NbAl<sub>2</sub> (space group P6/mmm, hexagonal) / PBEsol+DMFT / maximum dynamically screened moment of a d shell in the paramagnetic state: 0.167 μ_B / maximum equal-time d-shell moment: 1.767 μ_B / ratio of the quasiparticle effective mass to the band mass: 1.132
K<sub>4</sub>CdP<sub>2</sub> (space group R-3m, rhombohedral) / SCAN / volume per atom: 35.7 A^3/atom
Zr4AlSn (space group I422) / DFT-r2SCAN / volume per atom: 22.0 A^3/atom
Ta<sub>4</sub>NbV<sub>2</sub> (space group Cmmm, orthorhombic) / v2-sregTM / density of states within about 0.4 eV of the Fermi energy: 0.971 states/eV per atom
Ti3WAl2 (space group P-3m1) / r2SCAN+SOC / volume per atom: 15.9 A^3/atom
ScIr<sub>2</sub>Ga (space group Fm-3m, cubic) / PBEsol+SOC / density of states within about 0.2 eV of the Fermi energy: 0.112 states/eV per atom
CoBi<sub>2</sub>O<sub>6</sub> (space group P-31m, trigonal), under uniaxial strain of +1.6% in the [0001] direction / PBEsol+SOC / calculated E<sub>g</sub>: 0.00 eV
ScZrRuCu (space group F-43m) / MACE-MPA-0 (machine-learned potential) / formation enthalpy: -0.43 eV per atom